Calculated properties

Q: What does r2SCAN give for an O atom (bonded to 3 In and 1 Ga; 3.90 Å from the defect) at an O vacancy (charge +2; the missing O was bonded to 3 In and 1 Ga; nearest metals Ga at 2.1 Å, In at 2.3 Å, In at 2.6 Å, In at 2.6 Å and Ga at 3.3 Å) in amorphous InGaZnO4 of low density (5.53 g/cm³) (remark: not checked against measurements; a learned potential made the glass; includes a lasting rearrangement of the glass; without the cell's charged background, about 0.2 eV higher per unit of positive charge; with the core hole its sign may differ)?
A: The initial-state O 1s core-level shift (CLS) from the mean O binding energy in the defect-free film is 0.17 eV and the initial-state O 1s core-level binding energy shift relative to the same atom in the defect-free structure is 0.17 eV.